compound	system	functional	remark	thermochemical threshold at 0 K [eV]
gas-phase dissociative ionization e⁻ + i-C3F7 → CF3CCF3 + F⁺ + 2 e⁻	parent molecule: heptafluoroisopropyl radical	r2SCAN-D4//ωB97X-D3(BJ)	not checked against measurements	22.59